Calculated properties

Bi$_{\mathrm{Hf}}$ in monoclinic HfO$_{2}$ in P2$_{1}$/c, no. 14 (charge 0, spin 1/2, about C1 symmetry, nucleus: O with 3 Hf at 2.11 to 2.24 Å and 1 Bi at 2.33 Å, 2.33 Å from the atom with the most spin) was studied in DD-PBE0 on HSE06 geometries (remark: this charge is never the stable one), where its isotropic ¹⁷O hyperfine coupling a equals -30.0 MHz, its axial ¹⁷O hyperfine coupling b (A∥ = a + 2b) equals -10.7 MHz, its quadrupole coupling eQVzz/h of ¹⁷O equals -1.95 MHz and its net spin on the atom (in its Voronoi cell) equals 0.067 electrons.
Ca on Al's site next to Hf on Al's site in alpha-Al2O3 in R-3c (charge +1, spin 1/2, about C1 symmetry, nucleus: O with 4 Al at 1.87 to 2.18 Å and 1 O at 2.12 Å, with the most spin) was studied in PBEsol on HSE06 geometries, where its isotropic ¹⁷O hyperfine coupling a equals -36.0 MHz, its axial ¹⁷O hyperfine coupling b (A∥ = a + 2b) equals -63.2 MHz, its quadrupole coupling eQVzz/h of ¹⁷O equals -5.96 MHz and its net spin on the atom (in its Voronoi cell) equals 0.392 electrons.
Mo$_{\mathrm{Zr}}$ in monoclinic ZrO$_{2}$ in P2$_{1}$/c, no. 14 (charge +1, spin 1/2, about C1 symmetry, nucleus: O with 1 Mo at 2.09 Å and 3 Zr at 2.19 to 2.34 Å, 2.09 Å from the atom with the most spin) was studied in PBEsol on HSE06 geometries, where its isotropic ¹⁷O hyperfine coupling a equals 0.82 MHz, its axial ¹⁷O hyperfine coupling b (A∥ = a + 2b) equals -5.57 MHz, its quadrupole coupling eQVzz/h of ¹⁷O equals -2.63 MHz and its net spin on the atom (in its Voronoi cell) equals 0.038 electrons.